Computed values

Co1 Ga1 Pd1 Sr1 in P2$_1$/m, superlattice period 2 + 2 by r²SCAN → mean nearest-neighbour (NN) distance of palladium for a coordination number of 6 2.633 Å, mean nearest-neighbour (NN) distance of cobalt for a coordination number of 6 2.473 Å